{"formula": "YNi3Rh2", "sg": "No. 191", "xc": "DFT-PBE", "remark": "doubtful: the cell and its end members may not have kept one structure", "alloy formation enthalpy from the P6/mmm parent compounds YNi5 and YRh5 [meV per atom]": 12.65}
{"formula": "YNi2Rh3", "sg": "No. 65", "xc": "DFT-PBE", "remark": "doubtful: the cell and its end members may not have kept one structure", "alloy formation enthalpy from the P6/mmm parent compounds YNi5 and YRh5 [meV per atom]": -6.640}